DFT results

formula; symmetry; case; functional; remark; CBM effective mass [m_e]
Cs2LiSbI6; Fm-3m; -0.75% biaxial strain in the (001) plane; PBE+D4; -; 0.33
Al2PAs; R3m, rhombohedral; -; PBE; -; 0.32
LuF3 (lutetium fluoride); P-3c1, trigonal; -; PBEsol; doubtful; 0.90
GeSiO4; I-4; +1.2% biaxial strain in the (110) plane; revTPSS; -; 0.55
CsPbIClBr; Pmmm, orthorhombic; +1.5% [010]/[100] shear strain; PBEsol; -; 0.16
K2CuBiBr6; Fm-3m, cubic; at 2 GPa; PBE; -; 0.28
K2CaTiO4; Pmm2, orthorhombic; -; PBEsol; doubtful: the gap is so narrow that the bands may be inverted; 1.10
Sc7InN8; C2/m, monoclinic; [010] axis strained uniaxially by +0.75%; PBE; -; 0.29
Zn2SSe; P3m1; +3% biaxial strain in the (0001) plane; PBEsol; -; 0.12
SrHfO3 (strontium hafnate); Cmcm, orthorhombic; [100] axis strained uniaxially by +0.5%; PBE; -; 0.58
demicheleite-(Br) (bismuth sulfobromide); Pnma, orthorhombic; -; r2SCAN+D4; -; 0.43
Sr2ZrSnO6; P4/m, tetragonal; -; LAK; -; 0.46